Simulation summary

| Compound | System | Theory | Remark | Result |
|---|---|---|---|---|
| an isolated pair of neutral Na and Hg atoms | lowest electronic state found, relative to the separate atoms | scalar-relativistic CCSD(T) | not checked against measurements | E$_{int}$ at R = 1.2 Å 50.35 eV; E$_{int}$ at R = 1.3 Å 33.49 eV; E$_{int}$ at R = 1.4 Å 22.59 eV; E$_{int}$ at R = 1.5 Å 15.49 eV; E$_{int}$ at R = 1.6 Å 10.77 eV; E$_{int}$ at R = 1.8 Å 5.359 eV |
| polar orthorhombic (Pca21) Hf$_{0.5}$Zr$_{0.5}$O$_2$ with Al on 12.5% of the cation sites and Ta on 12.5% of the cation sites | zero stress, one Hf$_{12}$Zr$_{12}$Al$_4$Ta$_4$O$_{64}$ SQS supercell, coherent switching, oxygen moving across the cation planes, Pbcm pathway | r²SCAN+rVV10 | not checked against measurements | switching barrier E$_b$ 151.3 meV per formula unit; total energy change on polarization reversal with the dopant configuration frozen 3.2 meV per formula unit; half of the polarisation reversal 2P_s along the c-axis 83.3 μC/cm² |